tetragonal YVGe [I4/mmm, No. 139] by r²SCAN => heat of formation -0.70 eV/atom
tetragonal Sr₂TiVN₄ [P4mm, No. 99], double counting: fixed, bands: r2scan, kelvin: 600 by r2SCAN+DMFT at 600 K with a fixed double counting, paramagnetic => DMFT-calculated electronic gap of the paramagnet 0.0 eV, largest long-time local moment (z component, paramagnetic DMFT) 0.84 μ_B, largest instantaneous local magnetic moment along one axis from DMFT 1.69 μ_B
cubic MgZrCo₄ [F4̄3m, No. 216] by GGA-PBEsol => mean atomic volume 12.8 Å^3/atom
hexagonal Mo₂Mn₃Si(112̄0) surface [P6₃/mmc, No. 194] by r2SCAN+rVV10 => surface energy per unit area 2.50 J m-2
monoclinic AlWO₅ [P2₁/c, No. 14] by r2SCAN+rVV10 => density 6.22 g/cm³, energy above the convex hull of competing phases 80 meV per atom, cohesive energy per atom 6.23 eV/atom
triclinic RuCu₃Si₃ [P1, No. 1] by r²SCAN => density 6.96 g/cm³, energy above the convex hull of competing phases 78 meV per atom, cohesive energy per atom 4.78 eV/atom
Cu4VO4 [C2/m] by r2SCAN+U => total magnetic moment per atom 0.00 μ_B/atom
orthorhombic ThTe₂ [Immm, No. 71] by HSE => calculated bandgap energy 0.00 eV
hexagonal ScMoN₂ [P6₃mc, No. 186] by r²SCAN => density 6.53 g/cm³, energy above the convex hull of competing phases 57 meV per atom, cohesive energy per atom 6.12 eV/atom
orthorhombic TiTaCr [Cmcm, No. 63] by r²SCAN => heat of formation 0.06 eV/atom
tetragonal Sn(OH)Br [P4̄2₁c, No. 114] by r2SCAN+rVV10 => mean atomic volume 19.2 Å^3/atom
monoclinic Li₂MoTe₃ [C2/m, No. 12] by r²SCAN => heat of formation -0.56 eV/atom